At the PET-OMat-S (machine-learned potential) level, MnP-type nickel monosilicide (biaxially strained by -0.8% in the (001) plane) (remark: doubtful: it relaxed to a cell whose proportions differ from the given one's by over 8%) shows an elastic strain energy of 1.282 meV atom⁻¹ and a mean in-plane stress σ_∥ (positive = tensile) of -2.160 GPa. At the DFT-PBEsol level, SrSc2TiO6 (space group R32) shows an effective mass of electrons of 1.07 mₑ. According to SCAN, rhombohedral AlVO₃ (space group R32, no. 155) (biaxially strained by +1.5% in the (0001) plane) (remark: doubtful: the average over energy may be far from the value at the Fermi level itself, and can even change the other way) has an electronic DOS in a window of about ±0.2 eV centered on the Fermi energy of 0.510 states/eV per atom. According to DFT (r2SCAN), Ti3IrSi4 (space group Pm) (-1.5% uniaxial strain along [100]) has an electronic DOS in a window of about ±0.2 eV centered on the Fermi energy of 0.534 states/eV per atom, an elastic strain energy of 2.421 meV atom⁻¹ and a σ (uniaxial, tension positive) of -3.450 GPa. At the PBE+U level, orthorhombic NiCrCa₂O₅ (space group Ima2, no. 46) shows a formation energy from the elements of -2.38 eV atom⁻¹. According to DFT-PBEsol, trigonal Mg₄S₃Te (space group P3m1, no. 156) has a mass density of 2.675 g/cc, an avg. NN distance r_NN of 2.482 angstrom, an a-axis lattice constant of 4.131 angstrom, a cell length c of 13.49 angstrom and an average of the 4 shortest interatomic distances from the Mg site of 2.536 angstrom. At the DFT-PBEsol level, hexagonal titanium monoaluminide (space group P6̄m2, no. 187) shows a wavenumber of the lowest-lying optical phonon at the Brillouin zone centre (negative if imaginary) of 178.8 cm^-1. At the DFT-PBE level, tetragonal CoMnLi₂As₂ (space group P4̄m2, no. 115) (+1.6% axial strain along [100] at fixed cross-section) (remark: doubtful) shows an electronic DOS in a window of about ±0.2 eV centered on the Fermi energy of 0.574 states/eV per atom, an electron spin polarization in an energy window around E_F of -8.08 %, a largest on-site spin moment of 2.411 μ_B, an elastic strain energy of 1.145 meV atom⁻¹ and a σ (uniaxial, tension positive) of 1.830 GPa. According to DFT-PBEsol, hexagonal zirconium mononitride (space group P6₃/mmc, no. 194) (under biaxial strain of -1.5% in the (112̄0) plane, other dimensions fixed) has a wavenumber of the lowest-lying optical phonon at the Brillouin zone centre (negative if imaginary) of 193.1 cm^-1. At the DFT (LDA) level, rhombohedral Al₃GaAs₄ (space group R3m, no. 160) shows a cell volume per atom of 22.4 Å³ per atom. At the PBEsol0 level, SnSiC2 (space group P3m1) (-0.75% biaxial strain in the (0001) plane) shows a calculated energy band gap of 3.30 eV. According to hybrid DFT (HSE06), GeTiO4 (space group Cmmm) has a calculated minimum vertical band gap of 2.891 eV.